Computed values

Calculations on a neutral B interstitial in Mg3RhAl3Si2 in P31m (54-atom cell) with r²SCAN yield a density of states within about 0.4 eV of the Fermi level of 0.289 states/eV per atom.

Calculations on Ni_Pd (site 3 of 4) in keithconnite (Pd20Te7) (substitution level 1/20) with r²SCAN+rVV10 yield a density of states within about 0.4 eV of the Fermi level of 0.451 states/eV per atom.

Calculations on Ni_Si in dicobalt silicide in #62 (substitution level 1/8) with HSE06 (remark: doubtful: the cell isn't fully relaxed) yield a density of states within about 0.4 eV of the Fermi level of 0.169 states/eV per atom, a spin polarisation near the Fermi level of 27.09 %, a net spin moment of the cell of 25.65 μB and a largest spin moment on one atom of 2.051 μB.

With PBEsol, we obtain for eta2-AlCu in #12 a density of states within about 0.4 eV of the Fermi level of 0.209 states/eV per atom.

Calculations on Y2SiS in I41/amd with HSE06 yield a density of states within about 0.4 eV of the Fermi level of 0.159 states/eV per atom, a shear modulus (Hill average) of 55.22 GPa, a Young's modulus (Hill average) of 134.0 GPa, an elastic constant C11 of 192.8 GPa, an elastic constant C12 of 24.37 GPa and an elastic constant C13 of 22.76 GPa.

With HSE06, we obtain for Ti_Zr (site 1 of 2) in ZrCo3B2 in #166 (substitution level 1/6) a density of states within about 0.4 eV of the Fermi level of 0.289 states/eV per atom.

Calculations on Mo3ReS4Se4 in #156 with r²SCAN yield a density of states within about 0.4 eV of the Fermi level of 0.329 states/eV per atom.

With TM, we obtain for Bi_Si (site 8 of 8) in Si4CGe3 in #25 (doped with 12.5% bismuth) a density of states within about 0.4 eV of the Fermi level of 0.223 states/eV per atom.

Calculations on Pt4Ni3 in R3 with PBEsol yield a density of states within about 0.4 eV of the Fermi level of 1.485 states/eV per atom, a spin polarisation near the Fermi level of -36.52 % and a largest spin moment on one atom of 0.735 μB.

With r²SCAN, we obtain for Zr_Nb (site 1 of 2) in TaNb2WCo12 in #156 (substitution level 1/6) a density of states within about 0.4 eV of the Fermi level of 0.856 states/eV per atom.

With r²SCAN+SOC, we obtain for NbNi7 in P-6m2 (remark: doubtful: the average over energy may be far from the value at the Fermi level itself, and can even change the other way) a density of states within about 0.4 eV of the Fermi level of 1.395 states/eV per atom.

With r²SCAN, we obtain for Nb_Hf (14-fold site) in Hf5Fe2Au in #140 (substitution level 1/20) a density of states within about 0.4 eV of the Fermi level of 0.826 states/eV per atom.

Calculations on Hf_Y in CaYIn6 in #123 (substitution level 1/4) with vdW-DF-cx yield a density of states within about 0.4 eV of the Fermi level of 0.465 states/eV per atom.

With PBEsol, we obtain for a neutral B interstitial in ZrCrB in P4/nmm (24-atom cell) a density of states within about 0.4 eV of the Fermi level of 0.519 states/eV per atom.

Calculations on Al_Sn in AuInSn in #131 (substitution level 1/8) with PBEsol yield a density of states within about 0.4 eV of the Fermi level of 0.355 states/eV per atom.

With PBEsol, we obtain for Hf_Lu in LuPtAl in #62 (substitution level 1/8) a density of states within about 0.4 eV of the Fermi level of 0.497 states/eV per atom.

Calculations on BiIn2Sb3Te9 in #1 with LDA yield a density of states within about 0.4 eV of the Fermi level of 0.311 states/eV per atom.

With HSE06, we obtain for Cd3HgS4 in #221 a density of states within about 0.4 eV of the Fermi level of 0.073 states/eV per atom.

With PBEsol, we obtain for Ga_Sn (site 2 of 2) in TaPd12Sn3 in #123 (substitution level 1/6) a density of states within about 0.4 eV of the Fermi level of 0.237 states/eV per atom.

With PBEsol, we obtain for Ni4Au2CuAg2 in C2/m a density of states within about 0.4 eV of the Fermi level of 1.288 states/eV per atom, a spin polarisation near the Fermi level of -25.86 %, a largest spin moment on one atom of 0.299 μB and an energy of mixing from Ni4Au2Ag3 and Ni4Au2Cu3 in the C2/m structure of -1.368 meV/atom.

With HISS, we obtain for neutral V_Fe (site 1 of 2) in Fe6GaGe in #187 (24-atom host supercell) (remark: doubtful: the cells may be in different spin or electronic states, so their differences needn't come from the stated change) a density of states within about 0.4 eV of the Fermi level of 0.275 states/eV per atom, a spin polarisation near the Fermi level of -15.44 %, a net spin moment of the cell of 47.31 μB and a largest spin moment on one atom of 3.079 μB.

With LDA, we obtain for Ta_Hf in HfZr3WC5 in #160 (substitution level 1/4) (remark: doubtful: the cells may differ in a second way, such as a distortion that only some of them made, so their differences needn't come from the stated change) a density of states within about 0.4 eV of the Fermi level of 0.220 states/eV per atom.

Calculations on Fe8GaSn5Ge2 in #139 with r²SCAN yield a density of states within about 0.4 eV of the Fermi level of 0.462 states/eV per atom.

Calculations on Co substituting for V in D022 VAl3 in I4/mmm (1 in 9) with AM05 yield a density of states within about 0.4 eV of the Fermi level of 0.353 states/eV per atom.

Calculations on EuCr2As2 in #71 with r²SCAN yield a density of states within about 0.4 eV of the Fermi level of 1.070 states/eV per atom and a largest spin moment on one atom of 6.858 μB.

With PBEsol, we obtain for CaCo6As4 in #187 a density of states within about 0.4 eV of the Fermi level of 0.694 states/eV per atom.

With r²SCAN+SOC, we obtain for La3InO in #166 a density of states within about 0.4 eV of the Fermi level of 0.678 states/eV per atom.

Calculations on Ge_Si (5-fold site) in La2TiRh4Si3 in #21 (substitution level 1/9) with PBEsol yield a density of states within about 0.4 eV of the Fermi level of 0.686 states/eV per atom.

Calculations on Cl_Te (next to 3 Pd) in HfPdTe4 in #164 (substitution level 1/16) with r²SCAN+SOC yield a density of states within about 0.4 eV of the Fermi level of 0.370 states/eV per atom.

Calculations on P_B in AlB2-type scandium diboride in #191 (substitution level 1/16) with SOGGA11 yield a density of states within about 0.4 eV of the Fermi level of 0.296 states/eV per atom.

Calculations on Mg substituting for Sc in ScBiRu2O6 in R3 (1 in 4) with r²SCAN (remark: doubtful: the average over energy may be far from the value at the Fermi level itself, and can even change the other way) yield a density of states within about 0.4 eV of the Fermi level of 0.684 states/eV per atom.

Calculations on TiCoSn in #62 with r²SCAN+rVV10 yield a density of states within about 0.4 eV of the Fermi level of 0.528 states/eV per atom.